First-principles data

α-cristobalite SiO2(101) with 2.4 OSiMe3 and 2.4 OH per nm², surface Si atom (bonded to O and 2 C, and to Si of the adsorbate; 1.4 Å below the adsorbate-free surface's top heavy atom) beside reacted SiH2 (turned into CH5Si (with CH3 from the slab, on Si)), coverage 0.61 per nm² | r²SCAN+rVV10 (remark: one of several forms of this termination; other products may be lower) | bonded Si–O distance 1.67 angstrom | shortest Si-C bond distance 1.86 angstrom | distance from Si to its farthest bonded C neighbor 1.87 angstrom | bond distance r(Si–Si) to the adsorbate 2.36 angstrom
amorphous Si2N2O with 1.7 NH2, 3.4 OH and 3.4 NH per nm², surface Si atom (bonded to O and 3 N, and to O of the adsorbate; 1.9 Å below the adsorbate-free surface's top heavy atom) beside intact adsorbed hexafluoroacetylacetone (enol), coverage 0.85 per nm² | r²SCAN+rVV10 (remark: one small patch, and a learned potential made the glass; the surface is metastable, as it has a lower form; at best metastable, as a reacted form is lower) | bonded Si–O distance 1.64 angstrom | shortest Si-N bond distance 1.77 angstrom | distance from Si to its farthest bonded N neighbor 1.93 angstrom | Si–O(ads) bond length 1.81 angstrom